Computed values

Q: What does MACE-MPA-0 (machine-learned potential) give for S substituting for O (site 4 of 8) in Mg3Cd2Zn3O8 [Cm] (1 in 16)?
A: The substitution energy is 3.30 eV.

Q: What does HSE06 give for Sb at the P position in Rb2K2HgP2 [R-3m] (1 in 8) (remark: doubtful: it includes the strain energy of another functional's geometry)?
A: The substitution energy is -0.27 eV.

Task: estimate the HSE06 result for P at the O position (site 3 of 4) in dolerophanite (Cu2SO5) (1 in 20).
Answer: substitution energy 3.97 eV

Task: estimate the MACE-MPA-0 (machine-learned potential) result for Hf at the Ta position (site 1 of 4) in Ti3Ta4SiC4 [P3m1] (1 in 16).
Answer: substitution energy -0.01 eV